Simulation summary

CFe2GeLu [No. 63] by DFT-r2SCAN -> D_calc 9.04 g cm⁻³, energy above the convex hull of competing phases 22 meV atom⁻¹, cohesion energy 5.39 eV per atom, DOS(E_F) 0.26 per eV per atom
CuGaS2 [I4/mcm] by DFT-r2SCAN -> D_calc 4.62 g cm⁻³, cohesion energy 3.62 eV per atom; vs experiment: CuGaS2 (gallite, I-42d): density = 4.4 g/cm³ (calculated from lattice constants, X-ray cell)
IrOsW [No. 141] by DFT-PBEsol -> D_calc 21.64 g cm⁻³, energy above the convex hull of competing phases 94 meV atom⁻¹, DOS(E_F) 0.74 per eV per atom
GeNbO4 [No. 14] by DFT-r2SCAN -> D_calc 4.89 g cm⁻³, energy above the convex hull of competing phases 90 meV atom⁻¹, cohesion energy 5.89 eV per atom